Computed values

Task: estimate the r²SCAN result for cubic Pr7Ni8AlBi8 (F-43m, #216).
Answer: shear modulus 38 GPa and modulus of elasticity in tension 98 GPa